First-principles data

1. Co-Zn compound Co3Zn (P4/mmm, #123): BEEF-vdW electronic DOS in a window of about ±0.4 eV centered on the Fermi energy 1.012 states/eV per atom, electron spin polarization in an energy window around E_F -64.26 %, highest spin magnetic moment among all atomic sites 1.666 μ_B